Computed values

crystal & symmetry & system & method & remark & result \\
\hline
CaF2 & Fm-3m & Zn on Ca's site & DD-RSH-CAM & the host's gap may be too wide & (0/2-) transition level above the valence band 10.60 eV; (0/2-) transition level below the conduction band 2.74 eV \\
silicon & - & N$_{i}$ defect, charge-state-specific ground-state geometry & DD-r²SCAN & - & acceptor ionization energy (0/1-) 0.81 eV; pressure coefficient of the energy separation from the VBM up to the (0/-1) level 36 meV/GPa; pressure coefficient of E$_{C}$ − ε(0/-1) -53 meV/GPa \\
HfZrO4 & P-1 & W on Hf's site, an ordered alloy & r²SCAN with HSE06 band edges & spin-orbit coupling matters here, and is left out; less sure for a partly filled d or f shell; a charge may not be stable; the carriers may be the host's own; the host's gap may be too narrow & (1-/2-) double acceptor level above the valence band 5.15 eV; (1-/2-) double acceptor level below the conduction band 0.23 eV \\
ScAl7N8 & Cm & B on Al's site, an ordered alloy, on the 4b site with 4 N neighbours at a mean 1.89 Å & DD-RSH-CAM & - & acceptor ionization energy (0/1-) 5.84 eV; (0/1-) acceptor level below the conduction band 0.17 eV \\
α-quartz silicon dioxide & P3$_{2}$21 & Cu$_{i}$ defect, total magnetic moment 0 μB for q = +1 and 1 μB for q = 0 & DD-r²SCAN & one charge is never the lowest (negative U) & (1+/0) donor level above the valence band 8.44 eV; donor ionization energy (1+/0) 2.14 eV \\
cubic yttrium(III) oxide & - & Mo$_{Y}$ defect, site 8a, first coordination shell 6 × O, average site–O distance 2.28 Å & G₀W₀@r²SCAN + r²SCAN relaxation energies & less sure for a partly filled d or f shell; the host's gap may be too narrow; not converged with the cell's size; not checked against measurements & (3+/2+) triple donor level above the valence band 2.13 eV \\
HfSiO4 & I41/amd & vacancy of O next to a vacancy of O, in its lowest form at each charge & DFT-r2SCAN & not checked against measurements & (2+/1+) double donor level above the valence band 2.50 eV; pressure coefficient of the energy separation from the VBM up to the (+2/+1) level -18 meV/GPa; pressure coefficient of E$_{C}$ − ε(+2/+1) 43 meV/GPa \\
zirconium oxide & Pca2$_{1}$ & Li$_{Zr}$ defect & DD-RSH-CAM & - & (1+/0) donor level above the valence band 1.56 eV; donor ionization energy (1+/0) 4.91 eV; acceptor ionization energy (0/1-) 1.93 eV; (0/1-) acceptor level below the conduction band 4.54 eV; (1-/3-) transition level above the valence band 2.39 eV; (1-/3-) transition level below the conduction band 4.07 eV \\